Calculated properties

compound	symmetry	functional	density of electronic states g(E) within roughly 0.2 eV on either side of the Fermi level [states/eV per atom]
WNbCN	Pm	HSE	0.056